First-principles data

## monoclinic B6 Ca2 O11 [P2₁/c], Ca vacancy, 4e Wyckoff site, (x, y, z) = (0.03, 0.01, 0.28)
r2SCAN with HSE06 band edges results
number of singly occupied orbitals in the -1 charge state: 1
number of singly occupied orbitals in the -2 charge state: 0.00

## m-LaNbO₄, Cr-for-Nb substitution
r2SCAN with HSE06 band edges results
remark: Its formation energy is below zero at every Fermi level, so either the crystal takes up this defect in bulk, or a competing phase that would limit it isn't listed
number of singly occupied orbitals in the +1 charge state: 0.00
number of singly occupied orbitals in the 0 charge state: 1
number of singly occupied orbitals in the -1 charge state: 2
number of singly occupied orbitals in the -2 charge state: 3

## zinc-blende ZnS [F-43m], As on S's site
r2SCAN with HSE06 band edges results
number of singly occupied orbitals in the 0 charge state: 1
number of singly occupied orbitals in the -1 charge state: 0.00

## monoclinic Ca3 O9 Si2 Zr1 [P2₁/c], N-for-O substitution, 4e Wyckoff site, (x, y, z) = (0.38, 0.61, 0.73)
r2SCAN with HSE06 band edges results
number of singly occupied orbitals in the +1 charge state: 2
number of singly occupied orbitals in the 0 charge state: 1
number of singly occupied orbitals in the -1 charge state: 0.00

## zircon-type BiVO₄, N-for-O substitution
r2SCAN with HSE06 band edges results
number of singly occupied orbitals in the +1 charge state: 2
number of singly occupied orbitals in the 0 charge state: 1
number of singly occupied orbitals in the -1 charge state: 0.00

## Mg4ZrN4 [P-1], Li on Mg's site, site 2i at 0.24 1.0 0.08
r2SCAN with HSE06 band edges results
remark: further charges may be stable
number of singly occupied orbitals in the 0 charge state: 1
number of singly occupied orbitals in the -1 charge state: 0.00

## SrSnF6 [Fm-3m], Sb on Sn's site
r2SCAN with HSE06 band edges results
number of singly occupied orbitals in the +1 charge state: 0.00
number of singly occupied orbitals in the 0 charge state: 1
number of singly occupied orbitals in the -1 charge state: 0.00

## monoclinic GaTe [C2/m], Te vacancy, site 4i at 0.34 0 0.32
r2SCAN+rVV10 with HSE06 band edges results
number of singly occupied orbitals in the 0 charge state: 0.00
number of singly occupied orbitals in the -1 charge state: 1
number of singly occupied orbitals in the -2 charge state: 0.00

## trigonal Ba1 F6 Ga1 In1 [P3m1], Si-for-Ga substitution
r2SCAN with HSE06 band edges results
number of singly occupied orbitals in the +1 charge state: 0.00
number of singly occupied orbitals in the 0 charge state: 1
number of singly occupied orbitals in the -1 charge state: 0.00

## Zn2SnSe4 [I-4], N on Se's site
r2SCAN+rVV10 with HSE06 band edges results
remark: further charges may be stable
number of singly occupied orbitals in the 0 charge state: 1
number of singly occupied orbitals in the -1 charge state: 0.00

## orthorhombic ordered Ga₀.₅Al₀.₅N [Pmc2₁], Fe-for-Ga substitution
r2SCAN with HSE06 band edges results
number of singly occupied orbitals in the +2 charge state: 3
number of singly occupied orbitals in the +1 charge state: 4
number of singly occupied orbitals in the 0 charge state: 5
number of singly occupied orbitals in the -1 charge state: 4

## La2O2Se [P-3m1], La vacancy
r2SCAN with HSE06 band edges results
number of singly occupied orbitals in the +1 charge state: 0.00
number of singly occupied orbitals in the -2 charge state: 1
number of singly occupied orbitals in the -3 charge state: 0.00